r²SCAN gives RaMgSi (P4/nmm) a minimum magnesium–silicon bond distance d_min of 2.83 Å and a minimum radium–silicon bond distance d_min of 3.53 Å.
r2SCAN+rVV10 predicts that AgScSnTe3 (Cmcm) has a minimum silver–tellurium bond distance d_min of 2.73 Å, a minimum scandium–tellurium bond distance d_min of 2.98 Å and a minimum tin–tellurium bond distance d_min of 3.23 Å.
r²SCAN gives RhPdZnIn (Pmmm) a minimum palladium–zinc bond distance d_min of 2.71 Å and a minimum rhodium–indium bond distance d_min of 2.71 Å.
r2SCAN+rVV10 gives CsSrTaS4 (P21/m) a minimum tantalum–sulfur bond distance d_min of 2.26 Å, a minimum strontium–sulfur bond distance d_min of 3.03 Å and a minimum cesium–sulfur bond distance d_min of 3.50 Å.